{"compound": "CuHfNi₃Zn", "space_group": "R3m", "method": "PBEsol", "K_0 [GPa]": 185}
{"compound": "Ga2Al2Te5Se", "space_group": "P1", "method": "PBEsol", "longitudinal sound velocity v_l (polycrystalline) [km/s]": 3.140, "speed of sound (shear waves, polycrystal) [km/s]": 1.858, "Debye temperature Θ_D from the average sound velocity [K]": 196.8}
{"compound": "H₄S₃SeSr₂", "space_group": "Cm", "system": "-3% uniaxial strain along [001]", "method": "rVV10", "strain energy [meV atom⁻¹]": 1.094, "axial stress under uniaxial loading (tensile positive) [GPa]": -0.475}
{"compound": "EuFeCoP2", "space_group": "I-4m2", "method": "PBEsol", "formation enthalpy [eV atom⁻¹]": -1.05}
{"compound": "AsMg₂PSb₂Si₂", "space_group": "C2", "method": "PBEsol", "effective mass of electrons [m0]": 0.17}
{"compound": "CsF₆Fe", "space_group": "R-3m", "method": "B3LYP", "lowest Γ-point phonon frequency excluding acoustic modes (imaginary reported as negative) [1/cm]": 15.28}
{"compound": "Ge₂RhZn₃Zr₃", "space_group": "P-62m", "method": "HSE06", "remark": "doubtful: it includes the strain energy of another functional's geometry", "formation enthalpy [eV atom⁻¹]": -0.75}
{"compound": "Al₄CdRu₃", "space_group": "Pmmm", "method": "HSEsol", "density of states within about 0.2 eV of the Fermi energy [states/eV per atom]": 0.241}